Crystal; Symmetry; System; Method; Result; observed
LiSbO₂; C2/c; -; TASK; computed difference between the minimum direct gap and the fundamental gap with the TASK functional 0.34 eV; -
BiCuTe2; P-3m1; -; hybrid DFT (HSE06); enthalpy of formation -0.18 eV per atom; BiCuTe2 (phase not stated): formation enthalpy -61.3 kJ/mol (298 K, EMF)
Na₂LiMnF₅; Ima2; -; HSE06, on the structure from r2SCAN+U, of the electrons alone, at long wavelengths; "birefringence Δn 0.008; optical refractive index 1.391"; -
La₄Sn₃; I4̄3d; (411) facet; DFT (r2SCAN); specific surface energy 0.98 J m-2; -